Compound & Symmetry & Case & Theory & IP [eV] \\
\hline
monoclinic La4N2Se3 (101) & C2/c & N termination above LaSe, from the bulk band edges & HSE06 hybrid DFT & 4.69 \\